PtVGe [P2₁/m], +4.5% biaxial (100) strain at constant perpendicular cell length | r2SCAN+SOC | D(E) averaged from about 0.2 eV below to about 0.2 eV above EF 0.595 states/eV per atom
Zn₂PdLaSi [I4mm] | DFT-PBEsol | D(E) averaged from about 0.2 eV below to about 0.2 eV above EF 0.412 states/eV per atom | Voigt–Reuss–Hill shear modulus 40.40 GPa | VRH Young's modulus 106.8 GPa | c11 163.0 GPa | c12 46.97 GPa | c13 83.82 GPa
full-Heusler Ga₂IrLi | optB88-vdW | D(E) averaged from about 0.2 eV below to about 0.2 eV above EF 0.395 states/eV per atom | mean Fermi velocity ⟨vF⟩ 8.167 10⁵ m/s
SnZrTiC [P6₃mc], cell parameters taken from ScZrSnC | rVV10 | D(E) averaged from about 0.2 eV below to about 0.2 eV above EF 0.530 states/eV per atom
PtTiTe₄ [P3̄m1] | HSE06+D3(BJ) | D(E) averaged from about 0.2 eV below to about 0.2 eV above EF 0.279 states/eV per atom
Be (beryllium) [P6₃/mmc], [0001]–[112̄0] shear strain: +3.6% | MN12-SX | D(E) averaged from about 0.2 eV below to about 0.2 eV above EF 0.055 states/eV per atom
NiZrHfSi₃ [Amm2], cell parameters taken from HfTiNiSi₃ | DFT-HSE06 | D(E) averaged from about 0.2 eV below to about 0.2 eV above EF 0.434 states/eV per atom
Hf2PTe2 [R-3m], on the lattice of Hf2PSe2 | DFT (LDA) | D(E) averaged from about 0.2 eV below to about 0.2 eV above EF 0.353 states/eV per atom
Nb4B2SnTe [P-6m2] | DFT-PBEsol | D(E) averaged from about 0.2 eV below to about 0.2 eV above EF 0.420 states/eV per atom
MoZrS₄ [R3m] | MS0 | D(E) averaged from about 0.2 eV below to about 0.2 eV above EF 0.289 states/eV per atom
In₃Sc [Fm3̄m] | WC | D(E) averaged from about 0.2 eV below to about 0.2 eV above EF 0.792 states/eV per atom | mean Fermi velocity ⟨vF⟩ 5.981 10⁵ m/s
Nb₂SiP [P4mm] | r2SCAN+D3(BJ)-ATM | D(E) averaged from about 0.2 eV below to about 0.2 eV above EF 0.474 states/eV per atom | mean Fermi velocity ⟨vF⟩ 4.513 10⁵ m/s | ħω_p (directional average) 4.516 eV | in-plane Drude plasma frequency 5.254 eV | Drude plasma energy ħω_p along the c axis 2.445 eV | ρ0λ averaged over transport directions 13.97 10⁻¹⁶ Ω m²
Zr6AlC [R-3] | DFT-HSE06 | D(E) averaged from about 0.2 eV below to about 0.2 eV above EF 0.710 states/eV per atom
V3Se2 [I4/mmm], on the lattice of Nb3Se2 | SCAN+rVV10 | D(E) averaged from about 0.2 eV below to about 0.2 eV above EF 0.900 states/eV per atom
NiSi2 [Fm-3m], +2.25% biaxial strain in the (110) plane | rVV10 | D(E) averaged from about 0.2 eV below to about 0.2 eV above EF 0.324 states/eV per atom | mean Fermi velocity ⟨vF⟩ 6.616 10⁵ m/s | energy difference ΔE with respect to the unstrained lattice 7.716 meV atom⁻¹ | average in-plane stress (tensile positive) 4.443 GPa
Al₂GaLa₂Ge [P6̄m2], under biaxial strain of +1% in the (0001) plane | HISS+SOC | D(E) averaged from about 0.2 eV below to about 0.2 eV above EF 0.349 states/eV per atom | energy difference ΔE with respect to the unstrained lattice 2.973 meV atom⁻¹ | average in-plane stress (tensile positive) 1.920 GPa